Calculated properties

Calculations on GaMe2Cl adsorbed on bare Cu(111) (coverage 1.14 per nm², reacted: split into GaC2H6 (on Cu) and Cl (on Cu), 1 Ga-Cl bond opened) with vdW-DF2 yield a shortest Ga_ads–Cu_surf bond distance of 2.75 angstrom.